At the r²SCAN+rVV10 level, ordered AgHg2CdInTe0.5S4.5 in #5 shows a formation enthalpy of -0.4 eV/atom.

At the r2SCAN level, CaSiP2 in #122 shows a mean atomic volume of 22 Å3/atom.

According to r2SCAN, NbV3Re4 in #139 has a formation enthalpy of -0.4 eV/atom.

According to r²SCAN+rVV10, AgHgTeI in #19 has a magnetic moment of 0.0 Bohr magnetons per atom.

According to r²SCAN+rVV10, a neutral Se vacancy (V_{Se}) in BaCdSe2 in #62 (Se-rich) has a defect formation enthalpy ΔH_f of 2.7 eV.

According to PBEsol, the (001) surface of ScTa3C3 in Cmcm has a work function φ of 3.7 eV.

At the PBEsol level, AgAlCr4Te8 in #216 shows a mean atomic volume of 26 Å3/atom.

According to PBEsol, Zr6AgAu2 in #69 has a mean atomic volume of 20 Å3/atom.

According to r2SCAN, SrRuO3 in C2221 has a largest atom-resolved magnetic moment of 0.87 μ_B, a spontaneous magnetization of 0.00 T, an abs((N_↑ − N_↓)/(N_↑ + N_↓)) at E_F of 0.00 % and an energy of the lowest non-ferromagnetic order relative to the ferromagnetic state of -37 meV per magnetic atom. Experiment gives SrRuO3 (orthorhombic, Pnma) a saturation magnetisation of 0.25 T (0 K). Experiment gives SrRuO3 (perovskite, Pnma) an ordered moment of 1.4 μB (for Ru, neutron diffraction).

According to r²SCAN+rVV10, a (101) slab of LaLuSe3 in #62 has a surface formation energy of 0.7 J m⁻².

According to r2SCAN, Ca2LaMoO5N in #4 has a formation enthalpy of -2.7 eV/atom.

At the HSE06 level, MnSnO4 in #65 shows a magnetic moment of 0.0 Bohr magnetons per atom.

At the r2SCAN level, BaSr4Si2Se4 in #11 shows a bulk elastic modulus of 39 GPa.

At the r2SCAN level, Co2Ni2Cu in #164 shows a bulk elastic modulus of 207 GPa.

According to r²SCANh, SrCu2Si2 in #139 has a density of 5.21 g cm⁻³ and a formation energy with respect to competing phases of 31 meV/atom.

According to r2SCAN, Z-phase CrTaN has a largest atom-resolved magnetic moment of 0.93 μ_B, a spontaneous magnetization of 0.00 T, an abs((N_↑ − N_↓)/(N_↑ + N_↓)) at E_F of 0.00 % and an energy of the lowest non-ferromagnetic order relative to the ferromagnetic state of -15 meV per magnetic atom.